Calculated properties

GGA-PBEsol predicts that the band of the bend of OH bonded to Si and Y (one mode per cell) at the reacting site before the step Y-O-H* + HfCl4 → Y-O-HfCl3* + HCl (earlier: YCp3 binds at O-H and loses Cp as CpH, then H2O replaces the grafted group's Cp with OH, releasing CpH (twice)) on hydroxylated (101) face of α-cristobalite SiO₂ with 4.9 OH nm⁻² present as single silanols (1.6 nm² per periodic cell) (remark: such values missed their lab check in r2SCAN+rVV10; one OH had gained or lost an atom beforehand, which the equation doesn't show) has a harmonic wavenumber of 902 cm-1.